PBEsol ΔSCF on HSE06 geometries gives an O atom (bonded to 1 P at 1.60 Å and 1 Ge at 1.75 Å with an angle of 141°; bonded to the added P; 3.5 Å into the amorphous GeO2 from the interface) at a Ge dangling bond (backed by three O) with P in place of the Ge (charge 0; 5.1 Å into the amorphous GeO2 from the interface) in a stack of N-incorporated GeO₂ on Ge(001) (remark: atoms' shifts narrowly missed their lab check; one small model of the interface) an O 1s XPS peak shift toward higher binding energy from the average position inside the amorphous GeO₂ before the defect is introduced of 0.02 eV, an initial-state term of the O 1s XPS chemical shift, measured from the mean peak position within the amorphous GeO₂ layer of the model without the defect of 0.00 eV and a total minus initial-state O 1s BE shift, both measured from the mean line inside the amorphous GeO₂ with the defect absent of 0.02 eV.
ωB97X-D3(BJ) gives the TS for the homogeneous vapor-phase exchange of ligands that converts SiBr₄ and Al(C₂H₅)₃ into SiBr₃CH₂CH₃ and Al(C₂H₅)₂Br (on the singlet potential energy surface) a magnitude of the imaginary vibrational frequency of 178 cm^-1 and a Σq_Hirshfeld (atoms of reactant 1) of 0.08 e.
r2SCAN ΔSCF on HSE06+D3(BJ) geometries predicts that an O atom (bonded to 4 Hf at 2.13 to 2.35 Å; 2.1 Å from the defect's centre; 6.3 Å into the amorphous HfO2 from the interface) at an O vacancy (charge +2; 4.2 Å into the amorphous HfO2 from the interface) in a stack of 1L WSe₂ covered by amorphous HfO₂ (remark: atoms' shifts narrowly missed their lab check; one small model of the interface; atoms move off their sites) has an O 1s XPS peak shift toward higher binding energy from the average position inside the amorphous HfO₂ before the defect is introduced of 0.53 eV.
HSE06 on r2SCAN geometries gives an added Co atom in a-La₂Hf₂O₇ (defect charge +2, EF at mid-gap, mean over cells (lowest-energy site in each)) (remark: not checked against measurements; a learned potential made the glass; the glass settled further in some cells) a formation energy with μ_Co set to the energy of an isolated Co atom of -3.72 eV.
r2SCAN meta-GGA predicts that a Zn atom (bonded to 4 O; 3.23 Å from the defect) at an O vacancy (charge +2; the missing O was bonded to 2 In and 1 Zn; nearest metals In at 2.3 Å, Zn at 2.6 Å, Zn at 2.8 Å, In at 2.9 Å and Zn at 3.2 Å) in a-InGaZnO (In:Ga:Zn = 2:1:2) (remark: such values missed their lab check; a learned potential made the glass) has a QCC C_Q for Zn-67 of -19.6 MHz and a ηQ of 0.69.
HSE06+D3(BJ)//r2SCAN+rVV10 gives a supported 6-atom Mn cluster on hydroxylated m-HfO₂(1̄11) bearing 2.3 terminal and 2.3 bridging OH groups per square nanometre (before reaction with the surface) (remark: the same calculation in r2SCAN+rVV10 missed its lab check; rests on an intact structure that is metastable against reacting with the surface; the flat form isn't level) an energy of the non-flat (heaped or upright) geometry referenced to the flat-lying geometry of -0.30 eV.
DFT (PBEsol) gives the band of the twist of NH2 bonded to Hf and Si (mixed with the wag of NH2 bonded to Hf and Si; the higher in wavenumber of 2 such; one mode per cell) at the reacting site after the step N-HfCl(NH2)2* + NH3 → N-Hf(NH2)3* + HCl (earlier: HfCl4 binds at N-H and loses Cl as HCl, then NH3 replaces the grafted group's Cl with NH2, releasing HCl (twice)) on NH₂/NH-terminated β-Si₃N₄(0001) (6.0 NH₂ nm⁻², 6.0 NH nm⁻²) (in-plane cell area of 1.5 nm²) (remark: not checked against measurements; the product may have lower forms; rough, from few k-points) an absolute IR intensity A per cell (E ∥ surface, both directions summed) of 56 km/mol.
harmonic transition-state theory on optB88-vdW//rev-vdW-DF2 predicts that the reaction Al(CH3CH(CH2)CH3)3* + CuCl* → Al(CH3CH(CH2)CH3)3Cl* + Cu* on Al/Cu-terminated η2-CuAl(001) (axes b < c < a) (remark: the same calculation in rev-vdW-DF2 missed its lab check on barriers; only an estimate, as no saddle converged) has a log10 of the reverse rate constant in s⁻¹ at 300 °C, per site at unit coverages of 0.0.
HSE06-D3(BJ)//r2SCAN+rVV10 predicts that the etch step (*Si)2(*SiF)SiF → the surface without it + SiF2(g) (SiF2 leaving, with its neighbour's F; biaxially strained by -2%) on Si(100)-(2×1), with one F on each dimer atom (1.14 nm² cell) (remark: its k-points omit Γ, so the gap may be too wide) has a computed electronic gap of the starting thin slab model, counting surface states of 1.87 eV, a pre-reaction highest occupied energy level of the slab with respect to vacuum of -6.96 eV and a lowest unoccupied orbital energy of the initial slab on the absolute vacuum scale of -5.09 eV.
DD-r2SCAN gives a S–S defect pair (S_O–S_O) in monoclinic Ga₂O₃ (lowest-energy configuration for each charge state) (remark: not checked against measurements) a P_min (q = +2, EF at VBM), lowest principal value of the elastic dipole tensor Pij (P > 0 for expansion) of 13.2 eV, an intermediate principal component of the defect elastic dipole in charge state +2, Fermi energy at the valence-band maximum, positive for a defect that expands the host of 25.7 eV and a highest elastic dipole principal value for the defect with charge +2, Fermi level at the top of the valence band (expansion positive) of 36.7 eV.
RPBE + harmonic transition-state theory on rescaled r2SCAN geometries and vibrations predicts that Cl interstitial migration in titanium silicide (TiSi₂) [Cmcm, no. 63] (chlorine substitutes for and ejects a lattice silicon atom during migration, along [001], where diffusion is fastest) (remark: not checked against measurements; one hop wasn't confirmed by a DFT saddle, so a barrier may be higher; most of the impurity would be trapped at vacancies, so a measured diffusivity would be lower; reaching this path from the most stable site may cost more) has a log₁₀ D (D in m²/s) at 100 °C of -16.8, a log₁₀ D (D in m²/s) at 400 °C of -11.9, a log₁₀ D (D in m²/s) at 800 °C of -9.6, an Arrhenius activation energy Ea of diffusion at 400 °C of 0.82 eV and a log₁₀[D₀/(m² s⁻¹)] at 400 °C of -5.8.
r2SCAN+rVV10 on rescaled PBEsol geometries predicts that the (597) surface plane of cobalt silicide (CoSi₂) (CaF2 type, unreconstructed, vicinal of (111), intact Si-Co-Si terrace layer, 3rd lowest-energy edge (PBEsol, midpoint μ), min. CN = 4 at Co, ΔN_Si = −1 per period vs. bulk + terraces) (remark: not checked against measurements) has a surface formation energy (chemical potentials midway between the pure elements' limits) of 2.31 J/m^2.
harmonic transition-state theory on r2SCAN+rVV10//rev-vdW-DF2 gives the dissociation of adsorbed HCHO into adsorbed HCO and H on PF₃-precovered Ir(111) (2.9 PF₃ per nm²) (in-plane cell area 1.03 nm²) (remark: the same calculation in rev-vdW-DF2 missed its lab check on clean surfaces' barriers; any barrier to entering the layer is left out; the saddle is mainly another motion than the bond's breaking) a common logarithm of the reaction probability per surface collision from the gas phase at 300 °C, layer blocking not included of 0.0.
LAK on r2SCAN geometries predicts that a Zn atom (bonded to 4 O; 3.63 Å from the defect) at an O vacancy (charge 0; the missing O was bonded to 2 Ga and 1 Zn; nearest metals Zn at 1.5 Å, Ga at 1.9 Å, Ga at 2.4 Å, Zn at 3.2 Å and Zn at 3.4 Å) in amorphous Ga-Zn oxide (Ga:Zn = 1:2) (remark: such values missed their lab check; a learned potential made the glass) has a QCC C_Q for Zn-67 of -14.7 MHz.
HSE06-D3(BJ)//r2SCAN+rVV10 gives the reaction O-SiH2(NMe2)* + H2O → O-SiH2(OH)* + HNMe2 (co-reactant's ligand exchange; following O-H* + SiH2(NMe2)2 → O-SiH2(NMe2)* + HNMe2; the grafted Si is bonded to one O of the surface) on α-cristobalite SiO2(101) with 4.9 single silanols per nm² (1.63 nm² cell) (remark: not checked against measurements) an E_ads before reaction (negative = bound) of -0.69 eV, a net energy change from isolated reactants to isolated products of -0.02 eV, an energy of reaction ΔEr at the most favourable site studied (reactants and products both separated) of -0.42 eV, a relative energy of the adsorbed product state before desorption (separated reactants = 0) of -0.70 eV and an E_des of the gas-phase product of 0.68 eV.
ωB97X-D3(BJ) gives the transition state for the gas-phase protolysis reaction TaH(CH₃O)₄ + H₂ → TaH₂(CH₃O)₃ + CH₃OH (on the singlet potential energy surface) a bond-breaking Ta···O distance of 2.16 Å, a Mayer bond order of the breaking Ta–O bond of 0.49, a r_H–H (bond being broken) of 1.03 Å, a MBO of the breaking H–H bond of 0.40, a forming Ta–H bond length of 2.00 Å and a Mayer bond order of the forming Ta-H bond of 0.54.
r2SCAN meta-GGA gives a vacancy of O in rutile GeO2 [P42/mnm] (net spin 0 μB at charge +2 and 1 μB at charge +1) (remark: one charge is never the lowest (negative U); such values missed their lab check) a Franck–Condon shift dFC in charge state +2, from the geometry of charge state +1 of 1.26 eV, an electron–phonon coupling strength (Huang–Rhys factor) in charge state +2, from the geometry of charge state +1 of 28, an effective phonon energy ħΩ in charge state +2, along the +2/+1 configuration coordinate of 39 meV and an effective phonon energy ħΩ in charge state +1, along the +2/+1 configuration coordinate of 39 meV.
G0W0@ωB97X-D3(BJ)//ωB97X-D3(BJ) predicts that gaseous Si(CH2tBu)(OMe)3 (name: trimethoxy(neopentyl)silane) has a BE of occupied level 1 (levels counted from the highest, degeneracies grouped) of 10.2 eV, a BE of occupied level 2 (levels counted from the highest, degeneracies grouped) of 10.8 eV, a BE of occupied level 3 (levels counted from the highest, degeneracies grouped) of 11.4 eV, a BE of occupied level 4 (levels counted from the highest, degeneracies grouped) of 11.5 eV, a BE of occupied level 5 (levels counted from the highest, degeneracies grouped) of 11.7 eV and a BE of occupied level 6 (levels counted from the highest, degeneracies grouped) of 12.1 eV.
HSE06 hybrid DFT predicts that a substitutional Ca impurity at the In site in bixbyite In₂O₃ [Ia3̄, no. 206] (6-fold O-coordinated In site, mean distance 2.18 Å, total magnetic moment 1 μB for q = 0 and 0 μB for q = -1) (remark: the same atoms are lower as another defect) has a (1−/0) level relative to the valence band maximum of 0.62 eV and a (1−/0) level's depth below the conduction band minimum of 1.99 eV.
rev-vdW-DF2 gives H₂O(ad) → OH(ad) + H(ad) on Cp/Rh(111) (Cp precoverage 1.9 × 10¹⁴ cm⁻²) (in-plane cell area 1.57 nm²) (remark: this method missed its lab check on clean surfaces' barriers; it binds differently on the clean surface; the clean surface's cell may differ in width) a change in transition-state energy from the clean surface, with both energies relative to the gas of -0.08 eV.
RPBE gives aluminum nitride (AlN) [F4̄3m, no. 216] (fully relaxed (111)[1̄1̄2] shear deformation) a true shear stress at a shear strain of 1.4% of 1.21 GPa, a true shear stress at a shear strain of 3.5% of 3.19 GPa, a true shear stress at a shear strain of 7% of 6.88 GPa, a true shear stress at a shear strain of 10.5% of 11.0 GPa, a true shear stress at a shear strain of 14% of 15.4 GPa and a true shear stress at a shear strain of 17.5% of 19.8 GPa.
r2SCAN + Landauer transport predicts that Ru at the Σ5 (210)[001] symmetric tilt grain boundary in bcc W (substituting for W, 1.11 solute atoms per nm²) (remark: this method missed its lab check on pure metals' clean boundaries; may not be converged) has a RA_doped − RA_clean of -0.040 fΩ m², an area-specific resistance of 1.38 fΩ m², a R̄ of 54.0 % and a Landauer conductance per unit area of 0.3919 ×10¹⁵ S/m².
harmonic transition-state theory on optB88-vdW//rev-vdW-DF2 gives the reaction TaH2(NH2)Cp2* → TaH2Cp2* + NH2* on N-terminated ε-TaN(10-11) (remark: the same calculation in rev-vdW-DF2 missed its lab check on barriers; an adsorbate's ring lies on the surface, and has nearly left its metal; the barrier may be too low, as DFT didn't follow the whole path) a log10 of the reverse rate constant in s⁻¹ at 300 °C, per site at unit coverages of -5.2.
harmonic transition-state theory on optB88-vdW//rev-vdW-DF2 predicts that the reaction Co(acac)2* → Co(CH3C(O)CHC(CH2)O)(acac)* + H* on Co/Si-terminated CoSi(100) precovered with 10.2 H per nm² (1.56 nm² cell, acac: acetylacetonate) (remark: the same calculation in rev-vdW-DF2 missed its lab check on clean surfaces' barriers; may be too fast, as any rise to the separated fragments isn't counted) has a log10 kf(200 °C) in s⁻¹ of -2.5, a log10 kf(300 °C) in s⁻¹ of 0.0, a log10 kf(400 °C) in s⁻¹ of 1.8 and a common logarithm of the reaction probability per surface collision from the gas phase at 300 °C, layer blocking not included of -5.3.
transition-state theory on r2SCAN+rVV10 gives an isolated Al adatom at an Cu-alloyed B-type step edge on Al(111) (Cu in alternate edge sites) (remark: this method missed its lab check on barriers; the added element's arrangement is assumed) an adatom jump rate per path on the terrace at 25 °C of 7.1e+09 s⁻¹, an adatom jump rate per path on the terrace at 100 °C of 2.4e+10 s⁻¹ and an adatom jump rate per path on the terrace at 250 °C of 9.7e+10 s⁻¹.
B3LYP-D4/C-PCM gives TS1 (aqueous Si–O cleavage by HF₂⁻, Si(OH)₂F-OSiH₃ cluster model of SiO₂) (4 further explicit waters, etchant at 1 mol/L, associative path; at this point: Si-F forms) a Si–O(leaving group) distance of 1.633 Å, a magnitude of the imaginary vibrational frequency of 154 cm^-1, a forming Si–F bond distance of 2.311 Å and an angle between the forming bond and the leaving-group bond of 81 deg.
LAK on r2SCAN geometries predicts that a Zn atom (bonded to 5 O; 3.11 Å from the defect) at interstitial H (charge -1; as H on metal; nearest metals Zn at 1.6 Å, Zn at 1.8 Å, Zn at 3.1 Å, Zn at 3.2 Å and Ga at 3.3 Å) in amorphous Ga-Zn-O with Ga:Zn = 1:5 (remark: such values missed their lab check; a learned potential made the glass; usually not the lowest form at this charge) has a QCC C_Q for Zn-67 of -21.6 MHz.
rev-vdW-DF2 gives the CHCHCHCHCHO* + O* → CHCHCHCHCO* + OH* step on the (111) surface of Pt a C-H bond length in the transition state (breaking bond) of 1.52 Å, a r(H···O) of the newly forming bond in the transition structure of 1.10 Å, an absolute value of the transition-state imaginary frequency, frozen slab of 464 cm^-1, a net charge on the adsorbate at the saddle point (Bader partitioning) of -0.47 e and a ZPE correction to Ea,fwd of -0.16 eV.
DFT (PBEsol) predicts that Dy-doped wurtzite GaN with Dy on 4.17% of cation sites (0 GPa, one Ga₄₆Dy₂N₄₈ quasirandom supercell, lowest of the unconstrained ferroelectric switching paths found, 48 formula units) (remark: not checked against measurements) has an energy barrier for polarization reversal of 105.4 meV per formula unit.
LAK on r2SCAN geometries gives an O vacancy with one H 4.7 Å away (charge 0; as H on metal; the missing O was bonded to 1 In and 2 Zn; the metals nearest to the vacant site are In at 1.6 Å, Zn at 2.2 Å, Zn at 2.4 Å, Zn at 3.1 Å and Ga at 3.4 Å) in amorphous In-Ga-Zn oxide (In:Ga:Zn = 1:1:2) (remark: not checked against measurements; a learned potential made the glass; it may ionize in a larger cell; this form is never the stable one in HSE06) an RMS field spread σB of the whole In, Ga and H EPR hyperfine pattern about its center of gravity of 347.9 mT, a residual In, Ga and H hyperfine-induced ESR width without the dominant nucleus (SD of the full spectrum about its centre) of 27.3 mT and a spin participation ratio (as a fraction of a cell of about 160 atoms) of 0.046.
RPBE//rev-vdW-DF2 predicts that HCOOH(ads) → CHOH(ads) + O(ads) on Ru(101̄5) with 1.2 nm⁻² of preadsorbed 2,4-dimethylpentadienyl (1.69 nm² cell, dmpd: 2,4-dimethylpentadienyl) (remark: any barrier to entering the layer is left out) has a TS energy vs. gas-phase reactant of 0.38 eV.
PBEsol on HSE06 geometries predicts that a Ti–Y defect pair (Ti_Zr–Y_Zr) in monoclinic ZrO₂ (charge 0, spin 1/2, about C1 symmetry, nucleus: Zr with 7 O at 2.01 to 2.35 Å, 2.19 Å from the atom with the most spin) (remark: a lower, rearranged state exists; the isotropic part is numerically unsure by about 3 MHz; the isotropic part lacks core polarization) has a ⁹¹Zr Fermi contact term A_iso of 8.22 MHz.